Calculated properties

With r²SCAN, we obtain for Mg6PtZn5 (P2/m) a CIELAB lightness of 94, a CIE a* of -1, a color parameter b* of 4 and a CIELAB chroma C* of 4.
Calculations on monoclinic As$_2$Hf$_3$Zr$_2$ (C2/m) with r²SCAN yield a CIELAB lightness of 77, a CIE a* of 0.00, a color parameter b* of 3 and a CIELAB chroma C* of 3.
With r²SCAN, we obtain for tetragonal B$_2$BaRh$_2$ (I4/mmm) a CIELAB lightness of 68, a CIE a* of -3, a color parameter b* of 2 and a CIELAB chroma C* of 4.
With r²SCAN, we obtain for tetragonal AgMgSc (I4mm) a CIELAB lightness of 76, a CIE a* of -4, a color parameter b* of 8 and a CIELAB chroma C* of 9.
Calculations on hexagonal AsPtY (P6$_3$/mmc) with r²SCAN yield a CIELAB lightness of 72, a CIE a* of -1, a color parameter b* of 4 and a CIELAB chroma C* of 4.
With r²SCAN, we obtain for monoclinic NO$_2$Zr$_5$ (C2/c) a CIELAB lightness of 75, a CIE a* of -1, a color parameter b* of 5 and a CIELAB chroma C* of 5.
Calculations on cubic HfPdPtSc (F-43m) with r²SCAN yield a CIELAB lightness of 76, a CIE a* of -1, a color parameter b* of 41 and a CIELAB chroma C* of 41.
With r²SCAN, we obtain for tetragonal Ca$_2$MgPt$_4$Si$_3$ (P-4m2) a CIELAB lightness of 80, a CIE a* of 0.00, a color parameter b* of 8 and a CIELAB chroma C* of 8.
With r²SCAN, we obtain for TiVMnCo (P4mm) a CIELAB lightness of 82, a CIE a* of -1, a color parameter b* of 0.00 and a CIELAB chroma C* of 1.
Calculations on tetragonal Ag$_3$FeSc$_4$ (P4/mmm) with r²SCAN yield a CIELAB lightness of 70, a CIE a* of 6, a color parameter b* of 1 and a CIELAB chroma C* of 7.
With r²SCAN, we obtain for tetragonal Ga$_6$Nd (P4/nbm) a CIELAB lightness of 83, a CIE a* of 2, a color parameter b* of -1 and a CIELAB chroma C* of 2.
With r²SCAN, we obtain for orthorhombic LaNiZn (Pnma) a CIELAB lightness of 80, a CIE a* of 0.00, a color parameter b* of 1 and a CIELAB chroma C* of 1.
With r²SCAN+rVV10, we obtain for monoclinic Br$_3$PS$_2$Sr$_6$ (C2/m) a CIELAB lightness of 26, a CIE a* of -2, a color parameter b* of -22 and a CIELAB chroma C* of 22.
With r²SCAN, we obtain for Sc2IrAuC (P4/mmm) a CIELAB lightness of 74, a CIE a* of -1, a color parameter b* of 9 and a CIELAB chroma C* of 9.
Calculations on hexagonal AuGaLa (P-6m2) with r²SCAN yield a CIELAB lightness of 76, a CIE a* of -1, a color parameter b* of 2 and a CIELAB chroma C* of 2.
Calculations on tetragonal ordered Ta$_{0.5}$Nb$_{2.5}$W$_2$ (P4/mmm) with r²SCAN yield a CIELAB lightness of 79, a CIE a* of 1, a color parameter b* of 1 and a CIELAB chroma C* of 2.
With r²SCAN, we obtain for monoclinic C$_2$Fr$_2$KO$_6$ (C2/m) a CIELAB lightness of 22, a CIE a* of 8, a color parameter b* of -8 and a CIELAB chroma C* of 11.
Calculations on tetragonal PbTl$_8$ (I4/mmm) with r²SCAN yield a CIELAB lightness of 88, a CIE a* of 1, a color parameter b* of -3 and a CIELAB chroma C* of 3.
Calculations on rhombohedral AgMgRu$_2$Y$_4$ (R-3m) with r²SCAN yield a CIELAB lightness of 75, a CIE a* of -4, a color parameter b* of 3 and a CIELAB chroma C* of 5.
With r²SCAN, we obtain for Zr4CNS2 (P-3m1) a CIELAB lightness of 77, a CIE a* of 0.00, a color parameter b* of 8 and a CIELAB chroma C* of 8.
With r²SCAN, we obtain for orthorhombic CoZr$_2$ (Cmcm) a CIELAB lightness of 80, a CIE a* of -2, a color parameter b* of 2 and a CIELAB chroma C* of 2.
With r²SCAN, we obtain for Y2VZnN (P4/mmm) a CIELAB lightness of 77, a CIE a* of 3, a color parameter b* of 4 and a CIELAB chroma C* of 5.
With r²SCAN, we obtain for orthorhombic CuGa$_{10}$La$_3$ (Pmmm) a CIELAB lightness of 80, a CIE a* of 1, a color parameter b* of 0.00 and a CIELAB chroma C* of 1.
With r²SCAN, we obtain for Ba5Pd2Ag (I4/mcm) a CIELAB lightness of 77, a CIE a* of 1, a color parameter b* of 15 and a CIELAB chroma C* of 15.
With r²SCAN+rVV10, we obtain for La2BiS (R-3m) a CIELAB lightness of 64, a CIE a* of -7, a color parameter b* of -2 and a CIELAB chroma C* of 7.
Calculations on cubic CrMnTiW (F-43m) with r²SCAN yield a CIELAB lightness of 81, a CIE a* of -1, a color parameter b* of -3 and a CIELAB chroma C* of 3.
With r²SCAN, we obtain for trigonal NiPt$_2$Sc$_3$ (P-3m1) a CIELAB lightness of 70, a CIE a* of 7, a color parameter b* of 20 and a CIELAB chroma C* of 21.
With r²SCAN, we obtain for V2Ga3Al4 (C2/m) a CIELAB lightness of 80, a CIE a* of 0.00, a color parameter b* of 1 and a CIELAB chroma C* of 1.
Calculations on tetragonal Ag$_2$BaBiP (P4/nmm) with r²SCAN+rVV10 yield a CIELAB lightness of 67, a CIE a* of -2, a color parameter b* of -9 and a CIELAB chroma C* of 9.
Calculations on tetragonal HfRh$_2$Sc (P4/mmm) with r²SCAN yield a CIELAB lightness of 68, a CIE a* of 10, a color parameter b* of 9 and a CIELAB chroma C* of 13.
With r²SCAN, we obtain for monoclinic Ga$_5$Ir$_2$Sr$_5$ (C2/m) a CIELAB lightness of 76, a CIE a* of 1, a color parameter b* of 3 and a CIELAB chroma C* of 3.
Calculations on La4GaTeSe2 (P2/m) with r²SCAN+rVV10 yield a CIELAB lightness of 61, a CIE a* of 1, a color parameter b* of 10 and a CIELAB chroma C* of 10.